Calculated properties

Formula & Symmetry & Theory & Theoretical density [g/cm3] & Cohesive energy per atom [eV per atom] & Fermi-level density of states [per eV per atom] \\
\hline
NaPbFe$_{2}$O$_{6}$ & No. 7 & r2SCAN & 6.90 & 4.41 & 0.107 \\